Cleavage through a sheet of Cu on Ru sites in the (0001) plane of Ru (P63/mmc) (7.9 Cu per nm² or 1 per 2 primitive cells of the plane, neutral cell, cut between atomic planes 2.13 Å apart) was studied in r2SCAN (remark: r2SCAN probably overstates the clean faces' magnetism), where its rigid decohesion energy at an opening of 2.2 Å equals 4.389 J m⁻² and its unrelaxed cleavage energy at full separation equals 4.803 J m⁻².